| compound | space group | case | functional | remark | formation energy above that of the most favorable B site [eV] |
|---|---|---|---|---|---|
| Al | Fm-3m | interstitial B next to a vacancy of Al | r2SCAN | not checked against measurements | 0.62 |